DFT results

Task: estimate the r2SCAN result for silver at the Σ13 (320)[001] symmetric tilt boundary of face-centered cubic Cu (one segregated atom for every 0.69 nm² of boundary) (remark: this method missed its lab check).
Answer: min E_seg vs. substitutional solute in bulk Cu (E_seg < 0: segregation favored) -0.68 eV